Computed values

PET-OMat-S (machine-learned potential) run on rhombohedral copper nickel tin antimonide (Cu₄Ni₂Sn₃Sb₃) [No. 155], +2% biaxial strain in the (11-20) plane (remark: without LO-TO splitting) finished: highest Γ-point phonon frequency = 213 cm⁻¹
revPBE0 run on orthorhombic Ag₂GeS₂Te [No. 44] finished: computed electronic band gap = 1.67 eV
LDA run on tetragonal Ag-Sc-In compound AgSc₂In [No. 123], on the lattice of MgSc2In finished: density of states within about 0.2 eV of the Fermi energy = 1.230 states/eV per atom, ⟨vF⟩ = 2.834 10⁵ m/s
rVV10 run on tetragonal titanium germanide (Ti₂Ge) [No. 139] (remark: doubtful: it includes the strain energy of another functional's geometry) finished: energy relative to the P6̄2m phase = 29.06 meV per atom
LDA run on VRu2Si [Fm-3m], at 7.5 GPa (remark: not the ground state) finished: cell volume per atom = 12.2 A^3/atom
r2SCAN run on trigonal ordered In₀.₅Al₀.₅P₀.₅Sb₀.₅ [No. 156] finished: D_calc = 4.448 g cm⁻³, mean nearest-neighbor separation = 2.497 Å, unit-cell parameter a = 4.261 Å, unit cell dimension c = 6.993 Å, average of the 4 shortest interatomic distances from the P site = 2.542 Å
HSEsol run on rhombohedral hafnium niobium carbide (HfNbC₂) [No. 166], +1% biaxial strain in the (11-20) plane finished: ⟨vF⟩ = 7.388 10⁵ m/s
vdW-DF3-opt2 run on Cr2CP2 [R-3m] finished: cell volume per atom = 10.9 A^3/atom